Computed values

clean tungsten (110) surface, reaction HfCl4 → HfCl3* + Cl* at a full inhibitor layer of benzotriazole (bound by benzotriazole → C6H5N3*; 2.0 per nm²), less one molecule per cell,, slab cell with a surface area of 1.48 nm²; r2SCAN+rVV10 (remark: not checked against measurements); ETS − E(separated reactants): -2.78 eV; activation barrier from the adsorbed state: 0.45 eV; ETS(inhibited) − ETS(uninhibited), each at its best site: 0.24 eV; ΔE_rxn (separated reactants → adsorbed products): -2.83 eV
bond-switching model of amorphous SiO₂ at normal density, reaction Si-O + NH3 → Si-NH2 + H-O of one molecule with one Si-O bond, one representative site, d(Si–O) = 1.61 Å, ∠Si–O–Si = 146°, attacked Si bound to 4 O, leaving O to 2 Si; r2SCAN+rVV10 (remark: barely checked against measurements; the glass is a bond-switching model; probably about 0.2 eV too low, to judge by coupled cluster on molecules); energy of the activated complex relative to the free gas and the bare glass: 1.83 eV
clean ruthenium (0001) surface, reaction Ru(EtCp)(dmpd) → C14H19Ru* + H* (by C-H scission; Ru(EtCp)(dmpd) = (2,4-dimethylpentadienyl)(ethylcyclopentadienyl)ruthenium) at a full inhibitor layer of bis(dimethylamino)dimethylsilane (bound by SiMe2(NMe2)2 → SiC6H17N2* + ½ H2; 1.9 per nm²), slab cell with a surface area of 1.57 nm²; r2SCAN+rVV10 (remark: not checked against measurements; an unconfirmed saddle; the inhibitors move aside, over an unknown barrier); ETS − E(separated reactants): 0.31 eV; activation barrier from the adsorbed state: 1.13 eV; ETS(inhibited) − ETS(uninhibited), each at its best site: 1.96 eV
OH-terminated amorphous Al₂O₃ (7.2 OH nm⁻²), reaction [C5H7O2]* + Mo(cht)(CO)3 → [C5H7O2]Mo(cht)(CO)2* + CO (Mo(cht)(CO)3 = tricarbonyl(cycloheptatriene)molybdenum) at a full inhibitor layer of acetylacetone (enol) (bound by Hacac + OH* → C5H7O2* + H2O; 3.6 per nm²), less one molecule per cell,, slab cell with a surface area of 1.11 nm²; r2SCAN+rVV10 (remark: not checked against measurements; a lower path may exist; one patch of a glass that a learned potential made; the slab has a lower form; the top may be a constrained point on the way into the layer); ETS − E(separated reactants): 2.03 eV